DFT results

Formula, Space group, System, experiment, Functional, Remark, Result
zinc-blende ZnSe, F-43m, +1% biaxial strain in the (110) plane, "unstrained ZnSe (zincblende, F-43m): band gap 2.67 eV", HSE06 hybrid DFT, -, computed smallest direct gap 2.310 eV
Mg2Cu2SnSb, P-4m2, -, -, r2SCAN meta-GGA, -, density of states within about 0.4 eV of the Fermi level 0.240 states/eV per atom
BaZrAs2O8, "C2/m, #12", -, -, G0W0+BSE, -, binding energy of the lowest direct exciton 1.215 eV; energy of the lowest bright exciton 6.064 eV; refractive index at 589 nm with excitons 1.738
InGaAlN3, Cm, -, -, HSE06 hybrid DFT, -, computed band gap 2.47 eV
YAgTe2, "P2/m, #10", -, -, HSE06 hybrid DFT, doubtful: it includes the strain energy of another functional's geometry, energy of formation -1.13 eV per atom
Sc2O2Se, "P-3m1, #164", [0001] axis strained uniaxially by -1%, -, SevenNet-l3i5 (machine-learned potential), -, "energy relative to the unstrained cell 0.652 meV/atom; uniaxial stress, positive in tension -1.406 GPa"
Ti2PtNiGe2, "R3m, #160", "+2% uniaxial deformation along [0001], cell otherwise fixed", -, DD-r2SCANH, -, computed smallest direct gap 1.521 eV
Ca3In6BiSb2, "C2/m, #12", -, -, GGA-PBEsol, -, density of states within about 0.4 eV of the Fermi level 0.434 states/eV per atom; energy of mixing from CaIn2Bi and CaIn2Sb in the P4/mmm structure 0.566 meV/atom
AuB, "P-3m1, #164", -, -, r2SCAN meta-GGA, -, density 13.28 g/cm³; mean distance to the nearest neighbour 1.997 Å; lattice constant a 2.964 Å; lattice constant c 6.832 Å; mean distance from the Au site to its 4 nearest neighbours 2.672 Å
Fr2NbSeCl5, "I4mm, #107", [001] axis strained uniaxially by -1.5%, -, TASK, -, computed smallest direct gap 2.435 eV
MgAg2SnTe4, I-4, +2.4% uniaxial strain along [100], -, r2SCAN meta-GGA, -, "energy relative to the unstrained cell 1.376 meV/atom; uniaxial stress, positive in tension 0.561 GPa"
NbSiP, P4/nmm, -, -, r2SCAN+SOC, -, volume 15.2 Å³ per atom
MoO2I2, "C2/c, #15", -, -, rVV10, without LO-TO splitting, top optical phonon 767 cm⁻¹
ordered In0.5Al0.5Sb, "P-4m2, #115", -1% isotropic strain within the (001) plane, -, PET-OMAD-S (machine-learned potential), -, "energy relative to the unstrained cell 1.235 meV/atom; mean in-plane stress, positive in tension -0.618 GPa"
ordered In0.8Al0.2P0.2Sb0.8, "R3m, #160", -, -, r2SCAN meta-GGA, -, volume 32.1 Å³ per atom
IrCoAl2, "Fm-3m, #225", -, -, HSE06 hybrid DFT, -, computed band gap 0.00 eV